r2SCAN+rVV10 predicts that a surface Cu atom (bonded to 8 Cu, and to N of the adsorbate; 0.1 Å above the adsorbate-free surface's top heavy atom) beside intact adsorbed NH3 on pristine copper (100) substrate (θ = 0.99 nm⁻²) has a Cu-Cu bond length (min) of 2.56 Å, a max. Cu-Cu bond distance of 2.57 Å and a Cu–N bond length to the adsorbate of 2.07 Å.